| Compound | Space group | Case | Functional | Remark | Result |
|---|---|---|---|---|---|
| NiAl2 | - | film, in (100) orientation,, film thickness ~13 Å, {111}-oriented with respect to the parent cubic axes, Si in place of the outermost Al | DFT (LDA) | doubtful | average DOS within approximately ±0.2 eV of the Fermi level 0.427 states/eV per atom |
| WNi2 | P6/mmm, no. 191 | - | WC | - | average DOS within approximately ±0.2 eV of the Fermi level 0.762 states/eV per atom; avg. Fermi velocity vF 4.368 10⁵ m/s |
| MgZn5S5Se | P3m1, no. 156 | point defect Bi_Se, 1/4 substitution | DFT (r2SCAN) | - | unit-cell edge length a 3.879 Å; cell length c 19.21 Å; mean distance between the dopant and its 4 nearest neighbours 2.606 Å; relative variation of the volume per atom 1.359 % |
| RuPdO4 | Cmmm, no. 65 | (100) face, film thickness 9.5 Å | DFT (r2SCAN) | - | average DOS within approximately ±0.2 eV of the Fermi level 0.634 states/eV per atom |
| SrZnO2 | P3_121, no. 152 | - | DFT (r2SCAN) | - | second-order elastic constant C33 137.2 GPa; second-order elastic constant C44 35.16 GPa; Poisson's ratio (Voigt–Reuss–Hill average) 0.355; longitudinal acoustic velocity (polycrystalline average) 5.378 km/s; shear sound speed (polycrystalline) 2.549 km/s; elastic Debye temperature θD 344.8 K |
| D019 MoIr3 | - | point defect La_Mo, 1/6 substitution | DFT (LDA) | - | average DOS within approximately ±0.4 eV of the Fermi level 0.598 states/eV per atom |
| Ba4Cu3O6Se | Im-3m | neutral O vacancy, 28-atom cell | r2SCAN+D3(BJ)-ATM | - | average DOS within approximately ±0.4 eV of the Fermi level 0.204 states/eV per atom |
| Mg3Ga2GeO8 | Cm, no. 8 | point defect V_O[0] (site 4 of 8), 28-atom cell, chemical potentials of the pure elements | SevenNet-0 (machine-learned potential) | - | defect formation enthalpy ΔHf 5.72 eV |
| Cs2LaAgI6 | P-3m1, no. 164 | (10-10) face, film thickness 14.5 Å | hybrid DFT (HSE06) | - | calculated Eg 3.53 eV |
| AlB2AsPSb | Cm, no. 8 | - | r2SCANh | - | volume 17.4 Å3/atom |
| MgZrO3 | R-3, no. 148 | point defect Al_Mg, 1/8 substitution | DD-RSH-CAM | - | calculated widest DOS gap near the Fermi level EF 5.078 eV; calculated gap between the highest occupied and lowest unoccupied levels 2.541 eV; M_tot per cell 1 Bohr magnetons; maximum site-projected spin moment 0.287 Bohr magnetons |
| WPd2Ag | P4/mmm | - | hybrid DFT (HSE06) | - | average DOS within approximately ±0.2 eV of the Fermi level 0.392 states/eV per atom; avg. Fermi velocity vF 7.269 10⁵ m/s |
| Nb5Si3 | Fmmm, no. 69 | point defect Mg_Si (9-fold site), 1/12 substitution | SevenNet-0 (machine-learned potential) | - | substitution energy E_sub 3.24 eV |
| RuRhPtAl3 | Amm2, no. 38 | (010) face, film thickness 4.2 Å | r2SCAN+SOC | doubtful: it includes the strain energy of another functional's geometry | surface energy γ 2.23 J/m² |
| Fr4HfTe4 | I-42m | - | DFT (PBEsol) | without LO-TO splitting | highest Γ-point phonon frequency 189 cm-1 |
| MnFe8Pt3 | P2/m, no. 10 | point defect Ag_Pt (next to 11 Fe and 1 Mn), 1/6 substitution | DFT (r2SCAN) | not the ground state | average DOS within approximately ±0.4 eV of the Fermi level 0.619 states/eV per atom; electron spin polarization in an energy window around EF -55.20 %; M_tot per cell 56.58 Bohr magnetons; maximum site-projected spin moment 3.845 Bohr magnetons |
| Y3Ag2Al | P-3m1 | (10-10) surface, 8.7 Å film | hybrid DFT (HSE06) | - | calculated Eg 0.00 eV |
| UV2O6 | C2/m, no. 12 | - | DFT (PBEsol) | doubtful | average DOS within approximately ±0.4 eV of the Fermi level 0.905 states/eV per atom; electron spin polarization in an energy window around EF 94.62 % |
| Ag5Se | P-62m, no. 189 | (10-10) face, film thickness 4.4 Å | DFT (LDA) | doubtful | WF 4.67 eV |
| YHOSe | P2_1/m, no. 11 | (010) face, film thickness 17.8 Å | DFT (LDA) | - | ionization potential 4.97 eV |
| Ti3VMn4 | P4/mmm | - | DFT (r2SCAN) | doubtful: the average over energy may be far from the value at the Fermi level itself, and can even change the other way | average DOS within approximately ±0.4 eV of the Fermi level 1.027 states/eV per atom |
| Ti6CuTe2 | P-62m, no. 189 | (10-10) face, film thickness 6.1 Å | hybrid DFT (HSE06) | doubtful: it includes the strain energy of another functional's geometry | surface energy γ 1.42 J/m² |
| InNiGe | F-43m, no. 216 | - | hybrid DFT (HSE06) | doubtful: it includes the strain energy of another functional's geometry | formation energy -0.16 eV atom⁻¹ |
| Pt2AuGa2 | P4/mbm | (100) surface, 3.7 Å film | PET-MAD-S 1.6 (machine-learned potential) | - | surface energy γ 1.45 J/m² |
| NaIn2I3 | Immm, no. 71 | - | PET-OMat-S (machine-learned potential) | without LO-TO splitting | highest Γ-point phonon frequency 115 cm-1 |
| Fe5O8 | C2/m, no. 12 | - | hybrid DFT (HSE06) | doubtful | calculated Eg 1.26 eV |
| V2S | P4/nmm | sheet, 3 layers | rVV10 | - | energy of cleavage 0.65 J/m² |
| MoPd8 | I4/mmm | (100) surface, 8.2 Å film | DFT (r2SCAN) | - | mean nearest-neighbour distance 2.676 Å; distance between the top and bottom atomic planes of the slab 6.811 Å; smallest interatomic separation 2.646 Å |
| La4AgZn3 | P4/mmm, no. 123 | point defect Zr_La (next to 4 Ag, 6 La and 4 Zn), 1/16 substitution | DFT (r2SCAN) | - | average DOS within approximately ±0.4 eV of the Fermi level 0.903 states/eV per atom |
| LaAu4ZnAl2 | R-3m, no. 166 | point defect Cu_Zn, 1/4 substitution | DFT (PBEsol) | - | average DOS within approximately ±0.4 eV of the Fermi level 0.390 states/eV per atom |
| ordered In0.5Ga0.5N | Pm, no. 6 | point defect Pb_In (site 2 of 3), 1/6 substitution | DFT (LDA) | doubtful: it includes the strain energy of another functional's geometry | substitution energy E_sub 2.11 eV |
| NbMoN2 | P-6m2, no. 187 | - | DFT (r2SCAN) | - | unit-cell edge length a 2.911 Å; cell length c 5.701 Å |